| crystal | space group | case | theory | remark | result |
|---|---|---|---|---|---|
| amorphous TiO₂ surface with an OH density of 4.1 nm⁻² | - | H2 adsorbed on a full inhibitor layer of bis(dimethylamino)dimethylsilane (bound by SiMe2(NMe2)2 + H* → SiC4H12N* + C2H7N; 2.0 per nm²), 1.46 nm² slab cell, gas phase at 10 Pa | transition-state theory on rev-vdW-DF2//r2SCAN+rVV10 | r2SCAN+rVV10 missed its lab check on layers' densities and losses; one patch of a glass that a learned potential made | base-10 logarithm of the equilibrium fractional coverage of the intact adsorbate at 250 °C, without reactions -8.9 |
| amorphous WO₃, OH coverage 4.1 nm⁻² (native WOx model) | - | reaction Hf(MeCp)2Me2 → Hf(MeCp)2Me* + Me* (Hf(MeCp)2Me2 = dimethylbis(methylcyclopentadienyl)hafnium), 1.46 nm² supercell | optB88-vdW//r2SCAN+rVV10 | not checked against measurements; one patch of a glass that a learned potential made | energy of the adsorbed products relative to the separated reactants -1.53 eV |
| wurtzite-type Zn₀.₆₇Mg₀.₃₃O containing La at 8.33% of cation sites and charge-balancing cation vacancies at 4.17% of cation sites | - | fully relaxed Zn₂₆Mg₁₆La₄O₄₈ supercell, one special quasi-random structure | r2SCAN | the same calculation in r2SCAN+rVV10 missed its lab check | electronic dielectric constant in the basal plane 3.65; ε∞ parallel to c 3.73 |
| Cl-adsorbed Ag(111) (θ = 6.9 Cl/nm², initially adsorbate-free surface) | - | reaction HCl(g) → Cl(surface) + 1/2 H2(g), 0.86 nm² surface cell | rev-vdW-DF2//r2SCAN+rVV10 | r2SCAN+rVV10 missed its lab check | mean ΔE_rxn from zero up to this coverage -0.64 eV |
| α-cristobalite SiO2(101) with 4.9 single silanols per nm² | - | C atom (in C16H41HfN4; bonded to 3 H and C; 3.0 Å above the adsorbate-free surface's top heavy atom; one of 7 alike) of reacted Hf(NEt2)4 (turned into C16H41HfN4 (with H from the slab, on O)), coverage 0.61 per nm² | r2SCAN ΔSCF on r2SCAN+rVV10 geometries | its lab check passed, but had no case like this; other products may be lower | C 1s binding energy (referenced to the vacuum level of the adsorbate-free surface, calibrated to one measured line) 289.78 eV |
| monoclinic Hf₀.₅Zr₀.₅O₂, space group P21/c, with Sc on 12.5% and Ta on 12.5% of cation sites | - | fully relaxed Hf₁₂Zr₁₂Sc₄Ta₄O₆₄ supercell, one special quasi-random structure | r2SCAN | not checked against measurements | energy relative to the polar orthorhombic Pca2_1 phase -56.7 meV per formula unit |
| MoO₂(NH)Br₂(a) + H(a) → MoO₂(NH)Br(a) + HBr(a) step on a β-Mo₂N(001) slab with both Mo and N in the terminating layer | - | - | harmonic transition-state theory on r2SCAN+rVV10//rev-vdW-DF2 | the same calculation in rev-vdW-DF2 missed its lab check on barriers; the program warned about an electronic state; close to its periodic image, so may depend on the cell's size; only an estimate, as no saddle converged | log10 of the reverse rate constant in s⁻¹ at 300 °C, per site at unit coverages 6.7 |
| monoclinic ZnGaInO₄ | P2/m, no. 10 | Zn vacancy complexed with a substitutional Si impurity at the Ga site, Ga and Zn ordered in rows, charge 0, spin 1/2, about C1 symmetry, nucleus: In with 6 O at 2.10 to 2.28 Å, 4.59 Å from the atom with the most spin | DD-PBE0 on HSE06 geometries | this charge is never the stable one | ¹¹⁵In nuclear quadrupole coupling constant 227 MHz; spin density integrated over the atom's Voronoi cell 0.000 electrons |
| TiAl3 | I4/mmm | O migration by the interstitial mechanism | r2SCAN | not checked against measurements | energy barrier to diffusion parallel to the (001) plane uncorrected for zero-point vibrations 0.31 eV; migration energy Em within the (001) plane including zero-point energy 0.31 eV |
| wurtzite GaN | P6₃mc, no. 186 | substitutional Re impurity at the Ga site, spin magnetic moments of 1 and 0 μB in charge states +1 and 0, respectively | HISS | - | ΔQ (+1/0) 1.49 amu^½ Å; largest atomic displacement between the +1 and 0 charge states 0.09 Å |
| bare α-Al2O3(0001) | - | C atom (in CH3; bonded to 3 H, and to Al of the surface; one of 2 alike) of reacted GaMe3 (split into CH3Ga (on O) and 2 × CH3 (on Al)), coverage 0.73 per nm² | HSE06 ΔSCF on r2SCAN+rVV10 geometries | its lab check passed, but had no case like this; other products may be lower | C 1s binding energy (referenced to the vacuum level of the adsorbate-free surface, calibrated to one measured line) 287.85 eV |
| the gas-phase reaction Al(CH3CH(CH2)CH3)2(EtCp) → Al(cyclo[C(CH2)CHCHCHCH])(CH3CH(CH2)CH3)2 + CH3 | - | - | rev-vdW-DF2//PBE0-D3(BJ) | not checked against measurements | ΔHr(T = 298 K) 294.3 kJ mol⁻¹ |
| O-site vacancy in amorphous quaternary In–Ga–Zn–O, In:Ga:Zn = 2:1:2 | - | 161-atom cell, configuration 5 | HISS + transition-state theory with r2SCAN prefactors | a learned potential made the glass; not checked against measurements; corrected for the glass's own relaxation | log10 defect diffusivity (cm²/s), 100 °C, EF at conduction band minimum, trapping at q = 0 -24.1; log10 defect diffusivity (cm²/s), 200 °C, EF at conduction band minimum, trapping at q = 0 -19.4; log10 defect diffusivity (cm²/s), 300 °C, EF at conduction band minimum, trapping at q = 0 -16.3; log10 defect diffusivity (cm²/s), 400 °C, EF at conduction band minimum, trapping at q = 0 -14.1 |
| Ir(111): cyclo[CH(CH₂CH₃)CH₂CH₂CH₂CH₂]* → cyclo[C(CH₂CH₃)CH₂CH₂CH₂CH₂]* + H* | - | - | rev-vdW-DF2 | this method missed its lab check; further bonds break past the saddle | Ea from the adsorbed reactant 0.71 eV; energy of the activated complex relative to the reactant in the gas phase -0.16 eV |
| free-standing (011) slab of polar orthorhombic (Pca21) HfO₂ with 8 cation layers | - | polarization along c, H₂O adsorbed on both sides, 3 per side per 37 Å² surface cell | r2SCAN+rVV10 | not checked against measurements | mean cation Bader charge QB in cation layer 7 from the positively polarised surface 2.66 e; mean cation Bader charge QB in cation layer 8 from the positively polarised surface 2.67 e |
| hydroxylated m-ZrO₂(1̄11) (4.5 bridging OH nm⁻²) | - | reaction O-Zr(C5H5)(NMe2)2* + H2O → O-Zr(C5H5)(NMe2)(OH)* + HNMe2 (co-reactant's ligand exchange; following O-H* + ZrCp(NMe2)3 → O-Zr(C5H5)(NMe2)2* + HNMe2; the grafted Zr is bonded to two O of the surface), 1.33 nm² surface cell | r2SCAN+rVV10 | not checked against measurements; includes a rearrangement after desorption | energy needed to release the adsorbed product into the gas phase -0.77 eV |